First-principles data

Crystal; Space group; System; Method; E_form [eV per atom]; observed
NaInTe2; Ibam; spin-paired calculation; r2SCAN+rVV10; -0.7; -
HfSe2Br2; C2/m; -; r2SCAN+rVV10; -1.2; -
Ca3Ni2In3; P-62m; -; r2SCAN; -0.3; -
Ga2V4O9; C2/c; -; r2SCAN+U; -2.4; -
Co2ZrSn; P4/mmm; -; r2SCAN; -0.2; -
Cu3ZrSe3; P-1; -; r2SCAN+rVV10; -0.6; -
Nd2S3; Pnma; -; HSE06+D3; -2.4; formation enthalpy = -1191 kJ/mol (orthorhombic, 298 K)
Zr5BSb3; P63/mcm; -; r2SCAN; -0.9; -
Gd2Co2In; Cmmm; -; r2SCAN; -0.3; -
Ga2V3O8; C2/c; -; r2SCAN+U; -2.4; -
Mg2GaSbN4; Pc; -; HSE06; -0.5; -
TiSn3Ge8Te12; Cm; -; r2SCAN+rVV10; -0.1; -
Ho2PtGa8; P4/mmm; -; r2SCAN; -0.6; -
Ho2PSe; Pmmn; -; r2SCAN; -2.0; -
PbMg7Sb8F40; P1; -; r2SCAN; -2.9; -
MgZr3Tc2; P4/mmm; -; r2SCAN; -0.3; -
Ta3MoN2; P4mm; -; r2SCAN; -0.9; -
La2Pd12Si7; P-3; -; r2SCAN; -0.8; -
BaLaCuTe3; Pnma; -; r2SCAN+rVV10; -1.5; -
YTa3N6; P21/m; -; LDA; -1.5; -
Ti3Te4; C2/m; -; r2SCAN; -0.9; -
SrMg12; I4/mmm; -; r2SCAN; 0.0; -
MgNi2O4; I41/amd; -; r2SCAN+U+rVV10; -1.5; -
P2Te2O9; Cc; -; HSE06; -1.7; formation enthalpy = -2264.4 kJ/mol, or -1.8053 eV/atom (298 K)
Cs2CaBr4; I4/mmm; -; r2SCAN+rVV10; -2.2; -
Y2TaC2; C2/c; -; r2SCAN; -0.6; -
Si23CSe48; C2; -; rev-vdW-DF2; -0.3; -
Sr2Ca2Al15; R-3m; -; r2SCAN; -0.1; -
Zr2Ta3Si4; Pnma; -; r2SCAN; -0.9; -
NaCdSbS3; C2/c; -; r2SCAN; -0.8; -
CaV2O6; C2/m; -; r2SCAN; -2.8; formation enthalpy = -2329.3 kJ/mol (single crystal, 298 K)
Ba2MgAsP; Cmc21; -; r2SCAN; -1.2; -